Calculated properties

1. α-Al2O3(0001), clean to start with, with oxygen replaced by 2 fluorine atoms at 0.7 per nm², recoil ejection of AlF from the surface, kick along the outward normal to the group AlF as a whole, which has 2 Al-O and 1 Al-F bonds to the surface and whose Al lies 1.63 Å below the highest atom, 1.37 nm² cell at 0 K: HSE06 on r2SCAN geometries (remark: not checked against measurements) frozen-atom removal energy (to take neutral AlF far away with every atom frozen) 10.45 eV
2. initially clean Al(111) with 29.0 F atoms added per nm², recoil ejection of Al from the surface, kick along the outward normal to the Al atom, which has 6 Al-F and 3 Al-Al bonds to the surface and lies 0.98 Å below the highest atom, 0.83 nm² cell at 0 K: PBEsol on r2SCAN geometries (remark: the same calculation in r2SCAN missed its lab check on differences between elements' cohesive energies) frozen-atom removal energy (to take neutral Al far away with every atom frozen) 16.88 eV
3. initially bare Mo(110), then modified (added N: 3.6 per nm²), recoil ejection of N from the surface, kick along the outward normal to the N atom, which has 3 N-Mo bonds to the surface and is outermost, 0.84 nm² cell at 0 K: r²SCAN (remark: this method missed its lab check on differences between elements' cohesive energies) frozen-atom removal energy (to take neutral N far away with every atom frozen) 6.92 eV
4. initially bare cubic TaN(100), then modified (added F: 1.3 per nm²), recoil ejection of F from the surface, kick along the outward normal to the F atom, which has 1 F-Ta bond to the surface and is outermost, 0.77 nm² cell at 0 K: r2SCAN+rVV10 on r2SCAN geometries (remark: not checked against measurements) frozen-atom removal energy (to take neutral F far away with every atom frozen) 6.24 eV
5. a-HfO2 dosed with 0.8 HBr per nm², starting from the bare surface, recoil ejection of Br from the surface, kick along the outward normal to the Br atom, which has 1 Br-Hf bond to the surface and is outermost, 1.19 nm² cell at 0 K: r2SCAN+rVV10 on r2SCAN geometries (remark: not checked against measurements; a learned potential made the glass) frozen-atom removal energy (to take neutral Br far away with every atom frozen) 5.11 eV
6. OH-bearing amorphous InGaZnO4, rearranged, recoil ejection of Zn from the surface, kick along the outward normal to the Zn atom, which has 4 Zn-O bonds to the surface and lies 1.66 Å below the highest atom, 1.16 nm² cell at 0 K: HSE06 on r2SCAN geometries (remark: not checked against measurements; a learned potential made the glass) frozen-atom removal energy (to take neutral Zn far away with every atom frozen) 8.38 eV
7. bare TiN(100) + 11.2 O/nm², recoil ejection of O from the surface, kick along the outward normal to the O atom, which has 2 O-Ti bonds to the surface and is outermost, 0.71 nm² cell at 0 K: RPBE on r2SCAN geometries (remark: not checked against measurements) frozen-atom removal energy (to take neutral O far away with every atom frozen) 8.03 eV
8. (100) face of Si0.5Ge0.5, 2×1 reconstructed and covered with one hydrogen per dimer atom, after gaining 1.6 HCl units per square nanometer, recoil ejection of H from the surface, kick along the outward normal to the H atom, which has 1 H-Ge bond to the surface and lies 0.49 Å below the highest atom, 1.22 nm² cell at 0 K: PBEsol on r2SCAN geometries (remark: not checked against measurements) frozen-atom removal energy (to take neutral H far away with every atom frozen) 3.16 eV
9. initially bare Ge(100), with buckled dimers (p(2×2)), then modified (added HF: 3.1 per nm²), recoil ejection of GeF from the surface, kick along the outward normal to the group GeF as a whole, which has 3 Ge-Ge bonds to the surface and whose Ge lies 1.66 Å below the highest atom, 1.28 nm² cell at 0 K: r²SCAN (remark: this method missed its lab check on differences between elements' cohesive energies) frozen-atom removal energy (to take neutral GeF far away with every atom frozen) 5.05 eV
10. trigonal α-quartz SiO2 (0001), bare and siloxane-reconstructed, then loaded with HCl at 7.0 per square nanometre, recoil ejection of HCl from the surface, kick along the outward normal to the group HCl as a whole, which has no covalent bonds to the surface and whose Cl is outermost, 1.44 nm² cell at 0 K: PBEsol on r2SCAN geometries (remark: not checked against measurements) frozen-atom removal energy (to take neutral HCl far away with every atom frozen) 0.31 eV
11. β-Si3N4 (0001) face with 6.0 NH2 and 6.0 NH per nm², with HF then added at 1.3 per nm², recoil ejection of NH3 from the surface, kick along the outward normal to the group NH3 as a whole, which has no covalent bonds to the surface and whose N lies 0.64 Å below the highest atom, 1.50 nm² cell at 0 K: r²SCAN (remark: not checked against measurements) frozen-atom removal energy (to take neutral NH3 far away with every atom frozen) 0.43 eV
12. bare NiAl(110) + 4.3 Cl/nm², recoil ejection of Cl from the surface, kick along the outward normal to the Cl atom, which has 1 Cl-Ni and 1 Cl-Al bonds to the surface and is outermost, 0.92 nm² cell at 0 K: RPBE on r2SCAN geometries (remark: not checked against measurements) frozen-atom removal energy (to take neutral Cl far away with every atom frozen) 3.02 eV
13. fluorinated anatase TiO2(001), with 4.7 terminal F per nm², recoil ejection of O from the surface, kick along the outward normal to the O atom, which has 3 O-Ti bonds to the surface and lies 1.90 Å below the highest atom, 1.28 nm² cell at 0 K: RPBE on r2SCAN geometries (remark: not checked against measurements) frozen-atom removal energy (to take neutral O far away with every atom frozen) 7.89 eV
14. AlN(10-10), with one F on each top Al and one H on each top N, recoil ejection of N from the surface, kick along the outward normal to the N atom, which has 4 N-Al bonds to the surface and lies 2.47 Å below the highest atom, 0.93 nm² cell at 0 K: RPBE on r2SCAN geometries (remark: not checked against measurements) frozen-atom removal energy (to take neutral N far away with every atom frozen) 10.91 eV
15. initially clean Ru(0001) with 4.0 F atoms added per nm², recoil ejection of F from the surface, kick along the outward normal to the F atom, which has 3 F-Ru bonds to the surface and lies 0.01 Å below the highest atom, 0.76 nm² cell at 0 K: RPBE on r2SCAN geometries (remark: the same calculation in r2SCAN missed its lab check on differences between elements' cohesive energies) frozen-atom removal energy (to take neutral F far away with every atom frozen) 3.80 eV
16. monoclinic ZrO2(-111), starting from the bare surface, with 2 Br put in place of O at 5.3 per nm², recoil ejection of ZrBr2 from the surface, kick along the outward normal to the group ZrBr2 as a whole, which has 2 Zr-O and 2 Zr-Br bonds to the surface and whose Zr lies 1.93 Å below the highest atom, 1.33 nm² cell at 0 K: HSE06 on r2SCAN geometries (remark: not checked against measurements) frozen-atom removal energy (to take neutral ZrBr2 far away with every atom frozen) 10.82 eV
17. GaAs(100)-(2×2), ending in As-S pairs, recoil ejection of AsS from the surface, kick along the outward normal to the group AsS as a whole with ligands that it shared with its neighbours, which has 2 As-Ga and 2 S-Ga bonds to the surface and whose As is outermost, 1.28 nm² cell at 0 K: PBEsol on r2SCAN geometries (remark: not checked against measurements) frozen-atom removal energy (to take neutral AsS far away with every atom frozen) 7.04 eV
18. bare bixbyite Y2O3(111), recoil ejection of O from the surface, kick 25° from the outward normal at a random open azimuth to the O atom, which has 3 O-Y bonds to the surface and is outermost, 1.94 nm² cell at 0 K: r2SCAN+rVV10 on r2SCAN geometries (remark: not checked against measurements) frozen-atom removal energy (to take neutral O far away with every atom frozen) 9.62 eV
19. (111) face of Cu2O with no adsorbed species, recoil ejection of O from the surface, kick along the outward normal to the O atom, which has 3 O-Cu bonds to the surface and lies 0.01 Å below the highest atom, 1.24 nm² cell at 0 K: r2SCAN+rVV10 on r2SCAN geometries (remark: not checked against measurements) frozen-atom removal energy (to take neutral O far away with every atom frozen) 6.74 eV
20. Si(110), with one H on each top Si atom, then modified (H replaced by F: 4.8 per nm²), recoil ejection of SiF from the surface, kick along the outward normal to the group SiF as a whole, which has 3 Si-Si bonds to the surface and whose Si lies 1.29 Å below the highest atom, 1.25 nm² cell at 0 K: r²SCAN (remark: this method missed its lab check on differences between elements' cohesive energies) frozen-atom removal energy (to take neutral SiF far away with every atom frozen) 6.57 eV
21. clean MgO(100) after replacing O with 2 Cl at 0.7 nm⁻², recoil ejection of Cl from the surface, kick along the outward normal to the Cl atom, which has 2 Cl-Mg bonds to the surface and is outermost, 1.41 nm² cell at 0 K: PBEsol on r2SCAN geometries (remark: not checked against measurements) frozen-atom removal energy (to take neutral Cl far away with every atom frozen) 5.27 eV
22. rearranged form of fluorinated β-Ga2O3(010), with terminal F and bridging F, recoil ejection of F from the surface, kick along the outward normal to the F atom, which has 2 F-Ga bonds to the surface and lies 0.31 Å below the highest atom, 1.37 nm² cell at 0 K: r²SCAN (remark: not checked against measurements) frozen-atom removal energy (to take neutral F far away with every atom frozen) 6.34 eV
23. GaN(10-10) fully terminated with F on the top Ga atoms and H on the top N atoms, one per atom, recoil ejection of H from the surface, kick along the outward normal to the H atom, which has 1 H-N bond to the surface and lies 0.65 Å below the highest atom, 0.99 nm² cell at 0 K: r2SCAN+rVV10 on r2SCAN geometries (remark: not checked against measurements) frozen-atom removal energy (to take neutral H far away with every atom frozen) 5.18 eV
24. rearranged form of fluorinated wurtzite ZnO(10-10), with F, recoil ejection of F from the surface, kick 25° from the outward normal at a random open azimuth to the F atom, which has 2 F-Zn bonds to the surface and is outermost, 1.34 nm² cell at 0 K: r2SCAN+rVV10 on r2SCAN geometries (remark: not checked against measurements) frozen-atom removal energy (to take neutral F far away with every atom frozen) 5.59 eV
25. initially clean W(110) with 3.5 O atoms added per nm², recoil ejection of WO from the surface, kick along the outward normal to the group WO as a whole with ligands that it shared with its neighbours, which has 10 W-W and 2 O-W bonds to the surface and whose W lies 1.15 Å below the highest atom, 0.85 nm² cell at 0 K: r2SCAN+rVV10 on r2SCAN geometries (remark: the same calculation in r2SCAN missed its lab check on differences between elements' cohesive energies) frozen-atom removal energy (to take neutral WO far away with every atom frozen) 13.54 eV
26. initially clean Cu(111) with 1.5 O atoms added per nm², recoil ejection of CuO from the surface, kick along the outward normal to the group CuO as a whole with ligands that it shared with its neighbours, which has 9 Cu-Cu and 2 O-Cu bonds to the surface and whose Cu lies 1.09 Å below the highest atom, 0.66 nm² cell at 0 K: PBEsol on r2SCAN geometries (remark: the same calculation in r2SCAN missed its lab check on differences between elements' cohesive energies) frozen-atom removal energy (to take neutral CuO far away with every atom frozen) 6.71 eV